Calculated properties

| Formula | System | Functional | Remark | Transition level above valence band of SnO (+1/0) [eV] | Transition level above valence band of SnO (0/-1) [eV] |
|---|---|---|---|---|---|
| interstitial H near the interface of amorphous Al2O3 on SnO(001) | 5.3 Å from interface 2 on the SnO side, binds 1 O when charged +1 and 2 Sn when charged -1 | TASK | one site in one model; one charge is only metastable; the same calculation in HSE06 missed its lab check | 0.77 | -0.03 |